Computed values

compound  symmetry  theory  calculated VBM–CBM gap [eV]
P3 Se2 Te1 Y6  C2/m  HSE06 hybrid DFT  0.00
Cd2 Hg1 S3  P63mc  PBEsol0  1.94